{"formula": "RbBaP", "sg": "F-43m", "xc": "PBEsol", "193 nm extinction coefficient": 1.821}
{"formula": "Cu6NbVTe8", "sg": "P-4m2", "xc": "PBEsol", "electron effective mass m* [m₀]": 1.13}
{"formula": "BiSbTe3", "case": "freestanding sheet, uniaxial ε = +1% along the shortest lattice translation", "xc": "PBEsol+D3(BJ)", "valence band maximum below the vacuum level [eV]": 5.14}
{"formula": "HfSi5N8", "sg": "I-4", "xc": "HSE06", "calculated lowest direct band-gap energy E_dir [eV]": 4.843}
{"formula": "Fe2Pt", "sg": "P-3m1", "case": "under an applied pressure of 5 GPa", "xc": "r2SCAN-L", "atomic volume [Å³ per atom]": 13.2}
{"formula": "Co4Pd3Ir", "sg": "Immm", "xc": "r²SCAN", "remark": "doubtful: the average over energy may be far from the value at the Fermi level itself, and can even change the other way", "DOS within ~0.2 eV of E_F [states/eV per atom]": 0.737}
{"formula": "Sr4Cu6AlGa", "sg": "Fmm2", "xc": "PBEsol", "atomic volume [Å³ per atom]": 22.4}
{"formula": "Ti2WMn3", "sg": "P4/mmm", "xc": "MACE-MPA-0 (machine-learned potential)", "stiffness matrix element C44 [GPa]": 71.29, "Poisson's ratio from the Hill-averaged bulk and shear moduli": 0.325, "polycrystalline P-wave velocity [km s⁻¹]": 6.092, "v_t (polycrystal) [km s⁻¹]": 3.103, "Debye temperature Θ_D from the average sound velocity [K]": 436.9}
{"formula": "CdAl4Sb4Se", "sg": "R3m", "xc": "PBEsol", "electron effective mass m* [m₀]": 0.10}
{"formula": "V6C3P", "sg": "R3", "xc": "GFN1-xTB (tight binding)", "G_H [GPa]": 50.81, "Young's modulus (Voigt–Reuss–Hill average) [GPa]": 136.8, "stiffness matrix element C11 [GPa]": 211.7, "stiffness matrix element C12 [GPa]": 120.6, "stiffness matrix element C13 [GPa]": 114.2, "stiffness matrix element C33 [GPa]": 208.1}
{"formula": "PdNi6Au2In3", "sg": "P3m1", "xc": "PBEsol", "unit-cell parameter a [Å]": 4.249, "c [Å]": 10.96, "density [g/cm³]": 11.59, "mean NN distance [Å]": 2.515}
{"formula": "HgMg2S2Te", "sg": "P3m1", "xc": "vdW-DF3-opt1", "atomic volume [Å³ per atom]": 26.6}
{"formula": "CaYPTe", "sg": "R3m", "xc": "HSE06", "atomic volume [Å³ per atom]": 27.2}
{"formula": "Nb3MoC4", "sg": "R-3m", "xc": "PET-MAD-S 1.6 (machine-learned potential)", "atomic volume [Å³ per atom]": 11.1}
{"formula": "SnBr2I2", "sg": "C2/c", "case": "under an applied pressure of 0.5 GPa", "xc": "PET-OMAD-S+D3(BJ) (machine-learned potential)", "atomic volume [Å³ per atom]": 34.1}
{"formula": "BaSrCu3O5", "sg": "C2/m", "case": "C2/m chemical order, 100% hetero-pairs", "xc": "SevenNet-l3i5 (machine-learned potential)", "incompressibility [GPa]": 92}